r²SCAN on r²SCAN+rVV10 geometries gives the 10-cation-layer rutile (P42/mnm) TiO2(001) slab in vacuum (2×2 supercell, 12 H2O adsorbed on each surface per 84 Å² cell) (remark: not checked against measurements; these methods wrongly put other TiO2 phases below rutile) an energy relative to the bulk rutile (P42/mnm) phase and free H2O at 0 K of -199.8 meV per cation.